Simulation summary

Formula, Space group, Theory, Result
rhombohedral ordered TiGa0.5Al1.5, "R-3m, rhombohedral", DFT (r2SCAN), density 4.368 g/cm³; mean distance to the nearest neighbour 2.686 Å; lattice constant a 5.120 Å; lattice constant c 12.38 Å; mean distance from the Ti site to its 16 nearest neighbours 3.022 Å
tetragonal HgBe2CdSe4, "I-42m, tetragonal", hybrid DFT (HSE06), density 5.969 g/cm³; mean distance to the nearest neighbour 2.370 Å; lattice constant a 5.531 Å; lattice constant c 11.77 Å; mean distance from the Se site to its 4 nearest neighbours 2.458 Å